{"compound": "ZnEt2 adsorbed on AlN(0001), with three F for every four top Al atoms", "system": "coverage 1.00 per nm², reacted: split into ZnC2H5 (on F) and C2H5 (on Al), 1 Zn-C bond opened", "method": "HSE06-D3//r2SCAN+rVV10", "remark": "not checked against measurements; the slab has an unscreened polarization field; other products may be lower", "ΔE_ads, reactive, from the gas phase (exothermic < 0) [eV]": -3.34}
{"compound": "CF2 adsorbed on hydroxylated α-Al2O3(1-102), with 4.1 terminal OH and 4.1 bridging OH per nm²", "system": "coverage 0.82 per nm², reacted: split into CF (on Al and O) and F (on Al), 1 C-F bond opened", "method": "rev-vdW-DF2//r2SCAN+rVV10", "remark": "not checked against measurements; other products may be lower", "ΔE_ads, reactive, from the gas phase (exothermic < 0) [eV]": -3.62}
{"compound": "NF3 adsorbed on hydroxylated wurtzite ZnO(0001), with 5.6 bridging OH per nm²", "system": "coverage 0.92 per nm², reacted: split into NO (with O from the surface, on O) and 3 × F (on Zn), 3 F-N bonds opened", "method": "r2SCAN+rVV10", "remark": "not checked against measurements; the slab has an unscreened polarization field; other products may be lower", "ΔE_ads, reactive, from the gas phase (exothermic < 0) [eV]": -6.09}
{"compound": "Zr(NMe2)4 adsorbed on hydroxylated bixbyite In2O3(111), with 3.4 bridging OH per nm²", "system": "coverage 0.56 per nm², reacted: ZrC8H25N4 (with H from the surface, on In and O)", "method": "HSE06-D3//r2SCAN+rVV10", "remark": "not checked against measurements; other products may be lower", "ΔE_ads, reactive, from the gas phase (exothermic < 0) [eV]": -2.86}
{"compound": "acetic acid adsorbed on bare anatase TiO2(001)", "system": "coverage 0.78 per nm², reacted: split into C2H3O2 (on Ti) and H (on O), 1 O-H bond opened", "method": "ωB97M-V//r2SCAN+rVV10", "remark": "the real surface's reconstruction is left out; the surface is metastable, as it has a lower form; other products may be lower", "ΔE_ads, reactive, from the gas phase (exothermic < 0) [eV]": -2.79}
{"compound": "H2 adsorbed on bare Ti-terminated TiN(111)", "system": "coverage 1.08 per nm², reacted: split into 2 × H (on Ti), 1 H-H bond opened", "method": "rev-vdW-DF2", "remark": "the same calculation in r2SCAN+rVV10 missed its lab check; other products may be lower", "ΔE_ads, reactive, from the gas phase (exothermic < 0) [eV]": -2.68}
{"compound": "SiH2Cl2 adsorbed at the bare (100) facet of TaC", "system": "coverage 0.78 per nm², reacted: split into SiH2Cl (on C and Ta) and Cl (on Ta), 1 Si-Cl bond opened", "method": "rev-vdW-DF2", "remark": "the same calculation in r2SCAN+rVV10 missed its lab check; other products may be lower", "ΔE_ads, reactive, from the gas phase (exothermic < 0) [eV]": -1.78}
{"compound": "TaCl5 on W(110) bearing a (2×1) half layer of O at threefold sites", "system": "coverage 0.88 per nm², reacted: split into TaCl3 (on O and W) and 2 × Cl (on W), 2 Ta-Cl bonds opened", "method": "rev-vdW-DF2", "remark": "not checked against measurements; other products may be lower", "ΔE_ads, reactive, from the gas phase (exothermic < 0) [eV]": -2.60}